Crystal  System  Functional  Remark  Harmonic frequency [cm-1]
α-cristobalite SiO2(101) surface with 4.9 single silanol groups per nm²  band of the O-H stretch of hydrogen-bonded OH bonded to Si (the higher in wavenumber of 2 such; one mode per cell) at the reacting site after the step O-H* + SiMe2(NMe2)2 → O-SiMe2(NMe2)* + HNMe2, 1.6 nm² cell  DFT (PBEsol)  such values missed their lab check in r2SCAN+rVV10; the product may have lower forms  3264